{"formula": "decomposition of surface-bound MoO2F2 to surface-bound MoO2F and F on Mo(110) with 10.7 coadsorbed CO per nm²", "case": "surface cell area 1.12 nm²", "xc": "harmonic transition-state theory on RPBE//rev-vdW-DF2", "remark": "the barrier may be too high, as the path starts above the reactants' lowest state; the layer rearranges into a higher form than its reference, and a lower one may exist; any barrier to entering the layer is left out; may be too fast, as any rise to the separated fragments isn't counted", "log₁₀ of the reaction probability per gas-surface collision at 300 °C, without blocking by the layer": -22.7}
{"formula": "reaction Ru(C6H6)(chd)* → Ru(cyclo[CH2CHCHCHCHCH])(C6H6)* + H* on Ru(10-15) precovered with 5.9 O per nm²", "case": "1.69 nm² cell, chd: 1,3-cyclohexadiene", "xc": "harmonic transition-state theory on RPBE//rev-vdW-DF2", "remark": "the barrier may be far too high, as the path may not begin at the reactant's lowest pose; the layer rearranges into a higher form than its reference, and a lower one may exist; the search may have missed a lower arrangement of the layer; the barrier may be too low, as DFT didn't follow the whole path; may be too fast, as any rise to the separated fragments isn't counted", "log₁₀ of the reaction probability per gas-surface collision at 300 °C, without blocking by the layer": -7.2}
{"formula": "reaction Ni(CH2CHCH2)(Cp)* → Ni(CH2CHCH2)* + (Cp)* on Ni-terminated δ-Ni2Si(100) (axes b < a < c) precovered with 2.9 N(CH3)2 per nm²", "case": "surface cell area 1.05 nm²", "xc": "harmonic transition-state theory on RPBE//rev-vdW-DF2", "remark": "the barrier may be too high, as the path starts above the reactants' lowest state; the layer rearranges into a higher form than its reference, and a lower one may exist; may be too fast, as any rise to the separated fragments isn't counted", "log₁₀ of the reaction probability per gas-surface collision at 300 °C, without blocking by the layer": -27.8}
{"formula": "reaction Ni(iPr-dad)2* → Ni(CH3CH(CH3)NCHCHNC(CH3)CH3)(iPr-dad)* + H* on Ni/Si-terminated NiSi(111) precovered with 3.9 Cl per nm²", "case": "1.54 nm² cell, iPr-dad: 1,4-diisopropyl-1,4-diazabutadiene", "xc": "harmonic transition-state theory on rev-vdW-DF2", "remark": "this method missed its lab check on clean surfaces' barriers; the layer rearranges into a higher form than its reference, and a lower one may exist; the search may have missed a lower arrangement of the layer; any barrier to entering the layer is left out; may be too fast, as any rise to the separated fragments isn't counted", "log₁₀ of the reaction probability per gas-surface collision at 300 °C, without blocking by the layer": -0.3}
{"formula": "bond scission in SiF4* giving SiF3* + F* on Si-terminated tetragonal WSi2(112) after adsorption of an additional 14.5 Si atoms nm⁻²", "case": "surface cell area 1.24 nm²", "xc": "harmonic transition-state theory on r²SCAN+rVV10//rev-vdW-DF2", "remark": "the same calculation in rev-vdW-DF2 missed its lab check on clean surfaces' barriers; the barrier may be far too high, as the path may not begin at the reactant's lowest pose; the search may have missed a lower arrangement of the layer; DFT didn't follow the whole path", "reactive sticking coefficient at 300 °C (log10)": -7.4}
{"formula": "reaction TiCpCl3* → TiCpCl2* + Cl* on Si-terminated C54-TiSi2(111) precovered with 17.6 Ti per nm²", "case": "surface cell area 1.36 nm²", "xc": "harmonic transition-state theory on rev-vdW-DF2", "remark": "this method missed its lab check on clean surfaces' barriers; may be too fast, as any rise to the separated fragments isn't counted", "reactive sticking coefficient at 300 °C (log10)": 0.0}
{"formula": "SiCl4* → SiCl3* + Cl* on the Si-terminated tetragonal MoSi2(112) surface with 8.1 CO/nm² preadsorbed", "case": "surface cell area 1.24 nm²", "xc": "harmonic transition-state theory on r²SCAN+rVV10//rev-vdW-DF2", "remark": "the same calculation in rev-vdW-DF2 missed its lab check on clean surfaces' barriers; the layer has a lower arrangement that the search missed; the surface itself rearranges; counts from the reactant's rearranged layer; the top may be too high, as its layer is in a higher form than the reactant's; may include a further rebuilding of the surface; may be too fast, as any rise to the separated fragments isn't counted", "log₁₀ of the reaction probability per gas-surface collision at 300 °C, without blocking by the layer": -11.4}
{"formula": "reaction Ir(EtCp)(chd)* → Ir(cyclo[CH2CHCHCHCHCH])(EtCp)* + H* on Ir(111) precovered with 5.6 NH per nm²", "case": "1.61 nm² cell, chd: 1,3-cyclohexadiene", "xc": "harmonic transition-state theory on optB88-vdW//rev-vdW-DF2", "remark": "the same calculation in rev-vdW-DF2 missed its lab check on clean surfaces' barriers; counts from the reactant's rearranged layer; the search may have missed a lower arrangement of the layer; any barrier to entering the layer is left out; may be too fast, as any rise to the separated fragments isn't counted", "log₁₀ of the reaction probability per gas-surface collision at 300 °C, without blocking by the layer": -5.4}